When Sc4AuSiN [Cmcm] is calculated with DFT (r2SCAN), the reflectance (λ = 450 nm) is 44 %, the reflectance (λ = 550 nm) is 48 %, the reflectance (λ = 633 nm) is 47 % and the reflectance (λ = 650 nm) is 47 %.
When SrMn6Ge6 [Cmmm] is calculated with DFT (r2SCAN), the Ge–Ge nearest-neighbor distance is 2.46 Å, the minimum manganese–germanium bond distance d_min is 2.56 Å and the minimum strontium–germanium bond distance d_min is 2.89 Å.
We ran DFT (r2SCAN) on Zr3RuO [Cmcm] and found that its main component Vzz of the EFG tensor at Ru is 11.6 ×10²¹ V/m², its ηQ(Ru) is 0.82, its modulus of the ruthenium nuclear quadrupole coupling e²Qq/h is 129 MHz, its max. NQR freq. (Ru) is 35.2 MHz, its main component Vzz of the EFG tensor at O is -1.16 ×10²¹ V/m² and its ηQ(O) is 0.07.
When C4H17N8O4PS2 [P-1] is calculated with r2SCAN+rVV10, the hull distance is 73 meV/atom, the cohesive energy per atom is 4.15 eV per atom and the calculated density is 1.69 g/cm^3.
When CoPt3 [Pmm2] is calculated with DFT (r2SCAN), the magnetisation μ0M is 0.64 T and the spin polarisation P(EF) is -46 %. In experiments on CoPt3 (Pm-3m), the saturation magnetisation is 0.377 T.
We ran DFT (r2SCAN) on TaNb4In [C2/m] and found that its main component Vzz of the EFG tensor at Ta is 19.8 ×10²¹ V/m², its ηQ(Ta) is 0.27, its modulus of the tantalum nuclear quadrupole coupling e²Qq/h is 1519 MHz, its max. NQR freq. (Ta) is 323 MHz, its main component Vzz of the EFG tensor at In is -3.80 ×10²¹ V/m² and its ηQ(In) is 0.44.
When CaLa5Au6 [Immm] is calculated with DFT (r2SCAN), the DOS(EF) is 0.76 per eV per atom.
When BaPdIO6 [C2] is calculated with DFT (r2SCAN), the VB1–VB2 splitting in the spin channel of the VBM is 0.90 eV.